r2SCAN predicts that SrLa (Pm-3m) has a density ρ of 4.15 g cm⁻³, an energy of cohesion of 2.66 eV/atom and a total DOS at the Fermi energy of 1.72 per eV per atom.
r2SCAN+rVV10 gives SiO(NO3)2 (P21) a density ρ of 2.29 g cm⁻³, an energy relative to the most stable decomposition products of 66 meV/atom and an energy of cohesion of 4.43 eV/atom.
r2SCAN gives the rhenium osmium carbide Re₄OsC (Pmm2, orthorhombic) a density ρ of 20.15 g cm⁻³, an energy relative to the most stable decomposition products of 23 meV/atom, an energy of cohesion of 7.71 eV/atom and a total DOS at the Fermi energy of 0.52 per eV per atom.
r2SCAN gives the ruthenium tungsten oxide Ru₂WO₆ (C2/m, monoclinic) a density ρ of 8.54 g cm⁻³, an energy relative to the most stable decomposition products of 72 meV/atom, an energy of cohesion of 5.73 eV/atom and a total DOS at the Fermi energy of 0.40 per eV per atom.
r2SCAN gives the tungsten iron silicide WFe₆Si (P4/mmm, tetragonal) a density ρ of 9.70 g cm⁻³, an energy relative to the most stable decomposition products of 103 meV/atom, an energy of cohesion of 5.10 eV/atom and a total DOS at the Fermi energy of 0.69 per eV per atom.
r2SCAN gives ScSiO₃ (C2/c, monoclinic) a density ρ of 3.42 g cm⁻³, an energy relative to the most stable decomposition products of 170 meV/atom and an energy of cohesion of 6.59 eV/atom.
r2SCAN gives Ba2CaRuSb3 (Pmmm) a density ρ of 6.08 g cm⁻³, an energy relative to the most stable decomposition products of 253 meV/atom, an energy of cohesion of 3.65 eV/atom and a total DOS at the Fermi energy of 0.57 per eV per atom.
PBEsol gives titanium arsenide (P6₃/mmc, hexagonal) a density ρ of 6.08 g cm⁻³, an energy relative to the most stable decomposition products of -91 meV/atom and a total DOS at the Fermi energy of 0.43 per eV per atom.
r2SCAN+rVV10 gives Cd₂AsSe₄F (P-3m1, trigonal) a density ρ of 5.83 g cm⁻³, an energy relative to the most stable decomposition products of 305 meV/atom, an energy of cohesion of 2.66 eV/atom and a total DOS at the Fermi energy of 0.52 per eV per atom.
r2SCAN+rVV10 gives the silver zinc antimonide Ag₂ZnSb (P4/nmm, tetragonal) a density ρ of 9.03 g cm⁻³, an energy relative to the most stable decomposition products of 166 meV/atom, an energy of cohesion of 2.58 eV/atom and a total DOS at the Fermi energy of 0.30 per eV per atom.
r2SCAN predicts that the lanthanum palladium silicide LaPd₆Si₃ (Cmcm, orthorhombic) has a density ρ of 8.74 g cm⁻³, an energy relative to the most stable decomposition products of 60 meV/atom, an energy of cohesion of 5.01 eV/atom and a total DOS at the Fermi energy of 0.50 per eV per atom.
r2SCAN+rVV10 predicts that Sc₂SiTe₅ (C2/m, monoclinic) has a density ρ of 5.15 g cm⁻³, an energy relative to the most stable decomposition products of 24 meV/atom and an energy of cohesion of 4.15 eV/atom.